DFT results

Formula; Space group; Functional; Remark; Highest Γ-point phonon frequency [cm⁻¹]
Ta2NbV2C5; Immm; PET-OMat-S (machine-learned potential); without LO-TO splitting; 701